Simulation summary

When AsBeK4P (R3m) is calculated with PET-MAD-S 1.6 (machine-learned potential), the shear modulus (Hill average) is 8.05 GPa, the Young's modulus (Hill average) is 21.18 GPa, the elastic constant C11 is 33.16 GPa, the elastic constant C12 is 12.70 GPa, the elastic constant C13 is 8.72 GPa and the elastic constant C33 is 46.95 GPa.
We ran DFT-PBE on a thin (001)-oriented layer of dicopper antimonide (approximately 12 Å thick, with As on the outermost Sb sites) and found that its mean distance to the nearest neighbour is 2.562 Å, its height between the outermost atoms is 9.408 Å and its distance from a replaced site to the nearest atom of the rest of the film is 2.574 Å.